Task: estimate the r2SCAN result for Cs3W2Co4As6 (I4/mmm).
Answer: E_form -0.33 eV/atom

Task: estimate the r2SCAN result for ZrBe2 (P6/mmm).
Answer: E_form -0.19 eV/atom

Task: estimate the DFT code (r2SCAN) result for SnO, doped with 10^20.1 cm⁻³ In, grown at 700 °C with anion share 1 and 10^−3 bar of hydrogen (remark: hydrogen from H2 or its compound with the anion, whichever gives it the lower chemical potential).
Answer: log10 of the hole concentration in cm⁻³ 19.89, acceptor binding energy 0.0867 eV and μ − μ_sat 0.105 eV

Task: estimate the PBE result for the (0001) surface of Rh3Pb2S2 (R-3m).
Answer: electron work function 4.37 eV

Q: What does Tsu-Esaki tunnelling with the PBEsol/HSE06 barrier and PBEsol band mass give for MoC on 2.8 nm HfO2 and 0.7 nm SiO2, cap plane with 1 Al, oxygen plane with 3 vacant, contact plane with 4 vacant?
A: The log10 of the gate leakage current density is -12.1 A/cm².

Task: estimate the VASP (PBEsol) result for Si doped with 1×10¹⁴ cm⁻³ Al under −0.3% strain (remark: the next with an even envelope).
Answer: level spacing ΔE (ground to next level) 11.7 meV

Task: estimate the r2SCAN+rVV10 result for CdI2-type PtO2.
Answer: interlayer slip barrier per unit area 5.23 meV/Å² and sliding energy barrier (higher value if there are two interlayer gaps) 5.23 meV/Å²

Task: estimate the HSE06 result for Bi2ScO4Br (P4/mmm).
Answer: theoretical energy gap 2.58 eV

Task: estimate the r2SCAN result for LiBa2P (P63/mmc).
Answer: crystal density 3.50 g/cm^3, energy above the convex hull of competing phases 48 meV per atom, E_coh per atom 3.04 eV/atom and density of states at the Fermi level 0.43 per eV per atom

Q: What does VASP (PBEsol) give for MgTe–ZnTe alloy (17% ZnTe) doped with N to 10^15.8 cm⁻³, grown at 700 °C, anion share 0.7 and a hydrogen partial pressure of 10^0 bar, with a post-growth anneal at 600 °C?
A: The log10 of the hole concentration in cm⁻³ is 15.73 and the μ − μ_sat is -0.170 eV.

Experimentally, ThSiTe (P4/nmm) has a density of 7.97 g/cm³ (tetragonal, powder, directly measured).
Q: What does r2SCAN give for ThSiTe (P4/nmm)?
A: The crystal density is 7.92 g/cm^3, the energy above the convex hull of competing phases is 64 meV per atom, the E_coh per atom is 5.27 eV/atom and the density of states at the Fermi level is 0.19 per eV per atom.

Task: estimate the RPBE result for the (131) facet of MgRhCu4 (Cmmm).
Answer: DFT (RPBE) adsorption energy for C* 2.53 eV

Task: estimate the HSE06 result for three-coordinate fluorine with a neighboring titanium atom in polar-phase HfO2 at a relative chemical potential Δμ(O) of −4.5 eV.
Answer: thermal ionization energy of the first trapped electron 2.86 eV, defect relaxation energy for the first captured electron 1.00 eV and BE 0.0881 eV

Task: estimate the HSE06 result for K2HfCl6 (I4/m).
Answer: theoretical energy gap 5.54 eV

Q: What does PBEsol give for a neutral N vacancy in AcNi2Th2N5 (Immm)?
A: The change in total cell magnetization due to one vacancy is 0.00 μ_B.

Task: estimate the r2SCAN+rVV10 result for NbSn3 (Cmce).
Answer: crystal density 7.24 g/cm^3, energy above the convex hull of competing phases 136 meV per atom, E_coh per atom 4.28 eV/atom and density of states at the Fermi level 0.19 per eV per atom

Q: What does r2SCAN+rVV10 give for the (100) surface of KNaO (P4/nmm)?
A: The semilocal IP is 2.46 eV and the E_vac − E_CBM (semilocal DFT) is -0.95 eV.

Q: What does r2SCAN+rVV10 give for ScGaSeS2 (P-3m1)?
A: The E_form is -1.44 eV/atom.

Q: What does r2SCAN+rVV10 give for CsIr2As2 (I4/mmm)?
A: The average volume per atom is 23.5 A^3/atom.

Task: estimate the r2SCAN result for ilmenite-type ZnTiO3.
Answer: total magnetic moment per atom 0.00 μ_B/atom

Q: What does r2SCAN give for La2ScAlO6 (R-3)?
A: The E_form is -3.71 eV/atom.

Task: estimate the VASP (PBEsol with hybrid band edges) result for the 4H polytype of SiC containing 10^18 Al dopant atoms/cm³ after growth at 1900 °C with anion share 0.8.
Answer: log10 of the hole concentration in cm⁻³ 15.88, log10(compensating charge concentration [cm^-3]) 14.26, common logarithm of the solubility per cubic centimeter 19.93 and μ − μ_sat -1.39 eV

Task: estimate the r2SCAN result for Tb2Rh3Si5 (C2/c) (remark: 4f moments left out).
Answer: total magnetic moment per atom 0.00 μ_B/atom

Q: What does PBE give for Ba3LaBi3 (R3c) (no spin)?
A: The crystal density is 6.74 g/cm^3 and the E_coh per atom is 3.51 eV/atom.

Q: What does r2SCAN give for Ti7N8 (Fm-3m)?
A: The average volume per atom is 9.9 A^3/atom.

Q: What does r2SCAN give for InHf2SbO8 (Pc)?
A: The crystal density is 8.21 g/cm^3 and the E_coh per atom is 6.09 eV/atom.

Q: What does HSE06 give for AcSi2P2N7 (Pmn21)?
A: The theoretical energy gap is 5.04 eV.

Task: estimate the VASP (PBEsol) result for InAs–GaAs alloy (47% GaAs) doped with Cd to 10^18.45 cm⁻³, grown at 500 °C, anion share 0.2 and a hydrogen partial pressure of 10^−1 bar, with a post-growth anneal at 400 °C.
Answer: log10 of the hole concentration in cm⁻³ 18.53, acceptor binding energy 0.0203 eV and μ − μ_sat -0.0740 eV

Q: What does r2SCAN+rVV10 give for CuAlI4 (I-4)?
A: The E_form is -0.58 eV/atom.

Task: estimate the r2SCAN+rVV10 result for Th(HPO3)2 (P-3m1).
Answer: total magnetic moment per atom 0.00 μ_B/atom

Q: What does PBE give for SrCaPt (F-43m)?
A: The E_form is -0.69 eV/atom.

Q: What does r2SCAN give for NaCaHoH6 (P-6)?
A: The E_form is -0.63 eV/atom.